First-principles data

When fergusonite LuNbO4 is calculated with PET-MAD-S 1.6 (machine-learned potential), the min. optical phonon freq. at Γ (imag. as negative) is 107.5 cm^-1.
When HgSbO2I (P21/m) is calculated with r²SCAN, the min. optical phonon freq. at Γ (imag. as negative) is 20.46 cm^-1.
When Co2Si (#225) (in the unit cell of Ir2Si) is calculated with HSE06 (remark: doubtful), the min. optical phonon freq. at Γ (imag. as negative) is 160.3 cm^-1.
When Cd4ZnS3Te2 (#160) is calculated with r²SCAN, the min. optical phonon freq. at Γ (imag. as negative) is 20.51 cm^-1.
When Zr2NbIn (#123) is calculated with PBEsol, the min. optical phonon freq. at Γ (imag. as negative) is 132.0 cm^-1, the phonon-limited basal-plane resistivity at 300 K is 33.45 μΩ·cm, the phonon-limited electrical resistivity ρ_c at 300 K is 101.5 μΩ·cm, the electron-phonon coupling constant λ is 0.764 and the electron MFP at 300 K is 2.789 nm.
We ran PET-OMat-S (machine-learned potential) on Nb2WRuC4 (#156) and found that its min. optical phonon freq. at Γ (imag. as negative) is 90.89 cm^-1.
We ran HSE06 on LiAsN2 (#122) and found that its min. optical phonon freq. at Γ (imag. as negative) is 303.6 cm^-1.
We ran HSE06 on Mg2GaSi (#38) and found that its min. optical phonon freq. at Γ (imag. as negative) is 130.8 cm^-1.